1T-Lu2CCl2 | DFT-LDA | harmonic mean of the directional hole effective masses 0.864 m₀ | polycrystalline shear modulus in the Voigt-Reuss-Hill approximation 28.31 GPa | polycrystalline Young's modulus (Hill) 71.00 GPa | elastic stiffness c11 171.8 GPa | elastic stiffness c12 38.56 GPa
BaScP2O8 (P-3m1) | MACE-MPA-0 (machine-learned potential) | elastic stiffness c44 30.28 GPa | ν (Hill average) 0.299 | longitudinal acoustic velocity (polycrystalline average) 5.731 km/s | S-wave velocity of the polycrystalline material 3.070 km/s | Debye temperature from elastic constants 407.2 K
WMnFeGa (P4_222), at 15 GPa | r²SCAN | volumetric change -5.155 %
Ba2PtNiSb2 (P-6m2) | r²SCAN | E_f -0.89 eV per atom